First-principles data

Calculations on Rb2NaSmCl6 (Fm-3m) with r²SCAN yield a net magnetic moment μ of 0.50 μ_B/atom.